DFT results

According to r2SCAN, Ca4PtAg (P4/mmm) has an imaginary part of the dielectric constant due to interband transitions at 3 eV of 1.1 and an imaginary part of the dielectric constant due to interband transitions at 5 eV of 3.7. According to r2SCAN, the Ta-Fe-Pt compound Ta$_{2}$Fe$_{3}$Pt (P6$_{3}$/mmc) has a mean Bader effective charge Q$_{B}$ of Ta of 1.01 e, a mean Bader effective charge Q$_{B}$ of Fe of -0.09 e and a mean Bader effective charge Q$_{B}$ of Pt of -1.73 e. According to r2SCAN shifted to the HSE06 gap, RbAlF4 (P4/mmm) has a static refractive index n(0) of 1.41, an optical dielectric constant of 1.98, a real part of the complex refractive index at 589 nm of 1.41, a birefringence Δn at long wavelengths of 0.008, an optical anisotropy Δn (589 nm) of 0.008 and an Abbe coefficient of 130. At the r2SCAN level, the Ca-Pd-Ag compound Ca$_{2}$PdAg$_{3}$ (Cm) shows a mean Bader effective charge Q$_{B}$ of Ca of 1.40 e, a mean Bader effective charge Q$_{B}$ of Pd of -0.99 e and a mean Bader effective charge Q$_{B}$ of Ag of -0.61 e. According to r2SCAN, Pd4PtSn10 (R-3m) has an occupation n_4d per Pd atom of 9.3, an occupied Pd 4d band center relative to the Fermi level of -3.82 eV, an occupation n_5d per Pt atom of 9.0, an occupied Pt 5d band center relative to the Fermi level of -4.02 eV, an occupation n_5s per Sn atom of 1.5 and an occupied Sn 5s band center relative to the Fermi level of -7.43 eV. According to r2SCAN, yttrium platinum boride (YPt$_{3}$B) (P2$_{1}$/m) has a real part of the dielectric constant at a wavelength of 633 nm of -0.20 and an imaginary part of the dielectric constant at a wavelength of 633 nm of 21. According to r2SCAN+U, potassium uranium plutonium oxide (K$_{2}$UPuO$_{6}$) (Fm$\bar{3}$m) has a magnetic moment of 0.40 μ_B/atom. According to r2SCAN+rVV10, lanthanum aluminum chromium selenide (La$_{3}$AlCrSe$_{7}$) (P1) has a density ρ of 5.69 g/cm³.